We ran transition-state theory on rev-vdW-DF2//r2SCAN+rVV10 on the reaction O-H* + AlMe3 → O-AlMe2* + CH4 (AlMe3 = trimethylaluminium) on a-HfO₂ slab with 6.7 surface OH per nm² (cell footprint 1.19 nm², gas pressure set to 10 Pa) (remark: this method missed its lab check on sticking probabilities; one patch of a glass that a learned potential made) and found that its log10(net TOF / s⁻¹) at 150 °C, without competing reactions is 4.5, its log10(net TOF / s⁻¹) at 250 °C, without competing reactions is 4.4, its log10(net TOF / s⁻¹) at 350 °C, without competing reactions is 4.4 and its log10(net TOF / s⁻¹) at 450 °C, without competing reactions is 4.4.